Calculated properties

Q: What does r2SCAN+rVV10 give for In5As2PSO2 [Pmm2, No. 25]?
A: The calculated band gap is 0.00 eV.

Task: estimate the HISS result for delafossite copper aluminum oxide [R-3m, No. 166].
Answer: calculated band gap 4.45 eV

Q: What does PBEsol give for Mg3Zn2S3Se2 [R3m, No. 160] (at p = 1 GPa)?
A: The calculated band gap is 2.02 eV.

Q: What does r2SCAN give for Pb4SSe2Te [R3m]?
A: The calculated band gap is 0.78 eV.

Q: What does HSE06 give for SnSiGe2 [P3m1, No. 156] (under biaxial strain of +1% in the (0001) plane)?
A: The calculated band gap is 0.00 eV.

Task: estimate the r2SCAN result for TiCoNiAl [F-43m, No. 216].
Answer: calculated band gap 0.00 eV

Q: What does HSE06 give for CsNaGe2F6 [Pm]?
A: The calculated band gap is 5.16 eV.

Task: estimate the r2SCAN result for Ti5Pb [P2/m, No. 10].
Answer: calculated band gap 0.00 eV

Task: estimate the HSE06 result for Ti3GaC2 [P63/mmc].
Answer: calculated band gap 0.00 eV

Q: What does HSE06 give for HgZnSSe [P3m1, No. 156]?
A: The calculated band gap is 0.79 eV.

Task: estimate the HSE06 result for ScZrNi2 [Cmmm, No. 65].
Answer: calculated band gap 0.00 eV

Q: What does AM05 give for ZrRuAg2 [P4/mmm, No. 123]?
A: The calculated band gap is 0.00 eV.